Simulation summary

tetragonal AgTi2 [I4/mmm] by G0W0 from r2SCAN → G0W0 quasiparticle lifetime of electrons 2 eV above the Fermi level 3.4 fs, G₀W₀ IMFP for 2 eV electrons 1.1 nm, G₀W₀ IMFP for 5 eV electrons 0.6 nm, τh at 2 eV (G₀W₀) 3.9 fs, hole IMFP at 2 eV (G0W0) 1.3 nm
rhombohedral Dy4P3 [R-3m], (0001)-oriented surface by DFT-r2SCAN → surface energy 0.98 J m⁻²
cubic CoScTe [F-43m] by AMSET without the carriers' screening of phonons (r2SCAN's bands fitted to HSE06's, with spin-orbit coupling) → hole mobility at 600 K (AMSET) 61 cm2/V·s, maximum p-type power factor at 600 K from AMSET 36.4 μW/(cm K²), p-type Seebeck coefficient S (10¹⁹ cm⁻³, 600 K, AMSET) 386 μV K⁻¹, dimensionless figure of merit at 600 K, optimized over hole concentration, for an assumed phonon thermal conductivity 1.01, AMSET hole mobility along the second-best axis at 600 K 61 cm2/V·s, hole POP scattering rate at 600 K (undoped crystal) 53.5 per ps
trigonal Hf3LiSe6 [P-31m], (0001)-oriented surface by r2SCAN+rVV10 → surface energy 0.30 J m⁻²
Ca5Pt3 [I4/mcm] by DFT-r2SCAN → highest zone-centre vibrational wavenumber excluding the longitudinal-optical (LO) shift 311 1/cm, frequency of the lowest-lying optical mode 13 1/cm, frequency of Ca vibrating in phase with its periodic images 171.7 1/cm
perovskite CaCrO3 by DFT-PBEsol → bulk modulus B 200 GPa [experiment: bulk modulus = 189 GPa (perovskite, 298 K, high-pressure x-ray diffraction)]
orthorhombic Au2O3Si [Cmcm] by DFT-r2SCAN → largest principal value of the r2SCAN BTE lattice thermal conductivity tensor at 300 K 4.84 W m⁻¹ K⁻¹
cubic MoNb2Os [Fm-3m] by DFT-r2SCAN → V/N 16.3 Å3/atom
stillwellite-type AsBBaO5, (10-10)-oriented surface by DFT-r2SCAN → ionization potential 7.01 eV
tetragonal Ba2CuO6U [I4/m] by DFT-HSE06 → HSE06 maximum zone-center phonon frequency without the non-analytical term correction 774 1/cm, band strength A of the most intense infrared absorption with the HSE06 hybrid functional 3762 km/mol per formula unit, total IR intensity per unit volume (HSE06) 56.65 km/mol per Å³, fraction of the total IR intensity in the strongest line (HSE06) 45 %, HSE06 frequency of the most intense IR mode 551 1/cm
monoclinic Br5Ca4P [C2/m] by DFT-r2SCAN → magnetization M 0.00 μB/atom
forsterite (magnesium orthosilicate) by r2SCAN0 → theoretical band-gap energy 8.07 eV [experiment: band gap = 8.7 eV (forsterite, 300 K, normal-incidence specular reflectance)]
triclinic GaS2 [P-1], (010)-oriented surface by r2SCAN+D4 → surface energy 0.14 J m⁻²
monoclinic GaO5SbSr [C2/c] by DFT-HSE06 → theoretical lowest direct bandgap 4.14 eV, theoretical SOC-corrected band gap 4.13 eV
2H-CuAlO2 [P63/mmc] by r2SCANh → theoretical lowest direct bandgap 3.63 eV, D_calc 5.17 g/cm3, decomposition energy (negative if stable) -33 meV atom⁻¹ [experiment: CuAlO2 (rhombohedral, R-3m): density = 5.104 g/cm³ (X-ray)]
cubic zirconium monogermanide (ZrGe) [P213] by DFT-r2SCAN → formation enthalpy -0.56 eV/atom
orthorhombic NiP2Ta [Pnma] by DFT-r2SCAN → bulk modulus B 194 GPa
rhombohedral FeMn3Si4 [R3] by DFT-r2SCAN → V/N 11.6 Å3/atom
monoclinic AsSSe [P21/c] by DFT-HSE06 → theoretical band-gap energy 1.35 eV
orthorhombic SbSc2Sn [Cmcm], (101)-oriented surface by DFT-r2SCAN → surface energy 0.71 J m⁻²
tetragonal FeMg30O32Sn [P4/mmm] by r2SCAN+U (remark: without scattering by spins) → a-axis lattice thermal conductivity κ_lat at 300 K (r2SCAN+U, phonon BTE) 8.54 W m⁻¹ K⁻¹, r2SCAN+U phonon thermal conductivity in the b direction at 300 K from the Boltzmann transport equation 8.54 W m⁻¹ K⁻¹, r²SCAN+U Boltzmann transport lattice thermal conductivity κ_lat along [001] at 300 K 10.22 W m⁻¹ K⁻¹, lattice thermal conductivity along the most conductive direction at 300 K (BTE, r2SCAN+U) 10.22 W m⁻¹ K⁻¹, orientation-averaged κph at 300 K with all elements monoisotopic (Boltzmann transport, r2SCAN with a Hubbard U correction) 9.31 W m⁻¹ K⁻¹
Ni3PtSi4 [P21/m] by DFT-r2SCAN → r2SCAN plasma frequency 4.60 eV, 300 K resistivity of 8-nm-wide square nanowires calculated with the r²SCAN functional 22.7 μΩ-cm, phonon-limited electrical resistivity at 77 K from the Ziman formula 2.22 μΩ-cm, Drude mean free time of electrons at 300 K from the r2SCAN functional 13.9 fs, temperature coefficient of the phonon-limited resistivity at 300 K in r2SCAN 0.380 % per K, maximum-to-minimum directional resistivity ratio from the r²SCAN functional 1.70
Cu2HgO4 [C2/m] by r2SCAN with the gap of HSE06, with independent particles → extinction coefficient k of the film at 365 nm 0.87, refractive index n of the film at 365 nm 3.11
tetragonal AsAu2CuSe4 [I-4] by r2SCAN+rVV10 → magnetization M 0.00 μB/atom